DFT results

Q: What does r2SCAN on a learned potential's paths give for Ag vacancy (V(Ag)) diffusion in AgMg2AlS4 (space group I-42m, tetragonal) (ion charge: 1, path: the easiest that leads in all three directions)?
A: The energy barrier for 3D migration is 2.29 eV.